Crystal & Symmetry & Method & Curie temperature [K] & Mean field temperature [K] & Curie Weiss temperature [K] & Magnon bandwidth [meV] \\
\hline
Y$_{8}$Se & P$\bar{6}$2m, No. 189 & r²SCAN & 115 & 145 & -57 & 168 \\